First-principles data

Task: estimate the HISS result for neutral V_Sn in MgCu2SnTe4 in P-42m (32-atom host supercell).
Answer: near-Fermi-level density of states (DOS, window half-width ≈ 0.4 eV) 0.340 states/eV per atom

Q: What does HSE03 give for L12 VCo3?
A: The near-Fermi-level density of states (DOS, window half-width ≈ 0.4 eV) is 0.408 states/eV per atom.

Task: estimate the HSE06 result for Ca2MgPd4Sb3 in P-4m2.
Answer: near-Fermi-level density of states (DOS, window half-width ≈ 0.4 eV) 0.356 states/eV per atom

Task: estimate the LDA result for Sc3Zn8Al in R3m.
Answer: near-Fermi-level density of states (DOS, window half-width ≈ 0.4 eV) 0.681 states/eV per atom